First-principles data

- monoclinic hafnia in P21/c, cobalt substitutional on hafnium, charge -1, spin 2, about C1 symmetry, nucleus: Co with 5 O at 1.92 to 2.26 Å, part of the defect and with the most spin: DD-PBE0 on HSE06 geometries (remark: transition-metal guests' couplings missed their lab check; the orbital term is left out, and may be large) ⁵⁹Co Fermi contact coupling constant -166 MHz, b(⁵⁹Co) (defined by A∥ = a + 2b) 41.8 MHz
- diamond cubic Si in Fd-3m, interstitial Co, charge +1, spin 1, about Td symmetry, nucleus: Co with 10 Si at 2.42 to 2.74 Å, part of the defect and with the most spin: r2SCAN on HSE06 geometries (remark: transition-metal guests' couplings missed their lab check; the orbital term is left out, and may be large; in a test radical the isotropic part was over 25% off the all-electron value) ⁵⁹Co Fermi contact coupling constant -92.0 MHz, b(⁵⁹Co) (defined by A∥ = a + 2b) 0.00 MHz